Computed values

Formula	Space group	System	Functional	Result
RuGe	P6/mmm, #191	-	PBEsol+SOC	density of states within about 0.2 eV of the Fermi level 1.266 states/eV per atom
SrRu2Ga5	Immm, #71	+4.5% [010]/[100] shear strain	PBEsol	density of states within about 0.2 eV of the Fermi level 0.502 states/eV per atom; energy relative to the unstrained cell 5.483 meV/atom; shear stress 2.129 GPa
SnGeCSi5	P222, #16	-	PBEsol	density of states within about 0.2 eV of the Fermi level 0.174 states/eV per atom
Ti3S4Te2	P-3m1, #164	-	r2SCAN+rVV10	density of states within about 0.2 eV of the Fermi level 0.351 states/eV per atom